When N$_{2}$PbZn$_{2}$ (No. 10) is calculated with PET-OMat-S (machine-learned potential), the K$_{0}$ is 58 GPa.
When H$_{2}$MoO$_{6}$Sn (No. 148) is calculated with SevenNet-l3i5 (machine-learned potential), the mean atomic volume is 9.3 Å^3/atom.
When AlCl3 (C2/m) (-1% biaxial strain in the (001) plane) is calculated with revPBE+D3(BJ), the computed minimum direct band gap is 5.194 eV.
We ran PBEsol on GeNi$_{3}$Pt$_{3}$Si$_{2}$ (No. 119) (-0.75% biaxial strain in the (001) plane) and found that its computed electronic band gap is 0.00 eV.